r²SCAN+D3 gives CaF2·6H2O (space group C2) a density of 1.68 g/cm³ and an energy above competing phases of 34 meV/atom.
r²SCAN+U gives BaSmCuFeO5 (space group P4mm) (remark: 4f moments left out) a largest atomic moment of 3.70 μB, a magnetisation of 0.00 T and a lead of parallel spins over the best other order of -120 meV per magnetic atom.
PBE predicts that C15 TiCo2 (space group Fd-3m, cubic) has a net moment of 0.34 μB per atom.
HSE06 predicts that lithium tetrafluoroborate (LiBF4) (space group Cmcm, orthorhombic) has a net moment of 0.00 μB per atom.
r2SCAN gives NbFe4P2 (space group P42/mnm) a volume of 12.1 Å³ per atom.
r²SCAN+U+rVV10 gives iron(II) bromide (FeBr2) (space group Pnnm, orthorhombic) a density of 4.79 g/cm³. In the lab, FeBr2 (P-3m1) shows a density of 4.64 g/cm³ (298 K).
HSE06 gives ordered Na0.4Li0.6N3 (space group C2/m, monoclinic) a computed least direct gap of 5.20 eV.
r²SCAN+U+rVV10 gives FeCr2Cl6 (iron chromium chloride) (space group Pnnm, orthorhombic) a largest atomic moment of 3.56 μB, a magnetisation of 0.24 T and a lead of parallel spins over the best other order of -25 meV per magnetic atom.
r²SCAN+rVV10 gives Nd3Cu3Sb4 (neodymium copper antimonide) (space group I-43d, cubic) (remark: 4f levels left out) a computed band gap of 0.32 eV.
HSE06+D3 predicts that CaThN2 (calcium thorium nitride) (space group R-3m, rhombohedral) has a volume of 16.1 Å³ per atom.
PBE linear response, mean field predicts that CsCu2F7 (cesium copper fluoride) (space group P4/mmm, tetragonal) (transition: Néel) has a mean-field Néel temperature by linear response of 811 K.
HSE06 gives K4MgCr2F11 (space group C2/c) a volume of 15.2 Å³ per atom.